DFT results

rev-vdW-DF2 predicts that the reaction Mo(Cp)* + O* → Mo(cyclo[CCHCHCHCH])* + OH* on Mo(111) has a stretched C-H bond length in the TS geometry (bond breaking) of 1.58 Å, a H-O bond length in the transition state (forming bond) of 1.18 Å, a rigid-slab imaginary frequency at the first-order saddle point, given as a positive number of 1274 1/cm, a net QTAIM charge on the adsorbate in the transition state of -1.08 e and a zero-point vibrational energy correction to the forward reaction barrier of -0.15 eV.
rev-vdW-DF2 gives the C2H5 + O → C2H4 + OH reaction with all species adsorbed on Ru(0001) a stretched C-H bond length in the TS geometry (bond breaking) of 1.42 Å, a H-O bond length in the transition state (forming bond) of 1.35 Å, a rigid-slab imaginary frequency at the first-order saddle point, given as a positive number of 1477 1/cm, a net QTAIM charge on the adsorbate in the transition state of -0.92 e and a zero-point vibrational energy correction to the forward reaction barrier of -0.15 eV.
rev-vdW-DF2 gives Rh(CH2CHCH2)3* + O* → Rh(CH2CHCH2)2(CH2CHCH)* + OH* on Rh(111) (5.1 O/nm² precoverage) (slab area 1.57 × 10⁻¹⁴ cm² per cell) a stretched C-H bond length in the TS geometry (bond breaking) of 1.41 Å, a H-O bond length in the transition state (forming bond) of 1.26 Å, a rigid-slab imaginary frequency at the first-order saddle point, given as a positive number of 1363 1/cm, a net QTAIM charge on the adsorbate in the transition state of -0.15 e and a zero-point vibrational energy correction to the forward reaction barrier of -0.13 eV.
rev-vdW-DF2 gives CH3N(CH3)CH2CHN(CH3)CH3* → CH3N(CH3)CH2CN(CH3)CH3* + H* on Ni(111) a stretched C-H bond length in the TS geometry (bond breaking) of 1.68 Å, a rigid-slab imaginary frequency at the first-order saddle point, given as a positive number of 840 1/cm, a net QTAIM charge on the adsorbate in the transition state of -0.26 e and a zero-point vibrational energy correction to the forward reaction barrier of -0.16 eV.
rev-vdW-DF2 predicts that CH3OH* → CH2OH* + H* on Co(0001) has a stretched C-H bond length in the TS geometry (bond breaking) of 1.52 Å, a rigid-slab imaginary frequency at the first-order saddle point, given as a positive number of 937 1/cm, a net QTAIM charge on the adsorbate in the transition state of -0.19 e and a zero-point vibrational energy correction to the forward reaction barrier of -0.17 eV.
rev-vdW-DF2 gives the CH3N(CH2)CHC(CH2)O + O → CH2N(CH2)CHC(CH2)O + OH reaction with all species adsorbed on Cu(111) a stretched C-H bond length in the TS geometry (bond breaking) of 1.47 Å, a H-O bond length in the transition state (forming bond) of 1.14 Å, a rigid-slab imaginary frequency at the first-order saddle point, given as a positive number of 1034 1/cm, a net QTAIM charge on the adsorbate in the transition state of -1.32 e and a zero-point vibrational energy correction to the forward reaction barrier of -0.15 eV.
rev-vdW-DF2 predicts that c-[C(CHCH)CCHCHCH]* + O* → c-[C(CCH)CCHCHCH]* + OH* on Ir(211) has a stretched C-H bond length in the TS geometry (bond breaking) of 1.49 Å, a H-O bond length in the transition state (forming bond) of 1.27 Å, a rigid-slab imaginary frequency at the first-order saddle point, given as a positive number of 1696 1/cm, a net QTAIM charge on the adsorbate in the transition state of -1.09 e and a zero-point vibrational energy correction to the forward reaction barrier of -0.14 eV.
rev-vdW-DF2 gives loss of one H atom from adsorbed CH2NCH to the surface, forming CH2NC* and H*, on Si-terminated NiSi2(111) a stretched C-H bond length in the TS geometry (bond breaking) of 1.57 Å, a rigid-slab imaginary frequency at the first-order saddle point, given as a positive number of 1028 1/cm, a net QTAIM charge on the adsorbate in the transition state of -1.44 e and a zero-point vibrational energy correction to the forward reaction barrier of -0.21 eV.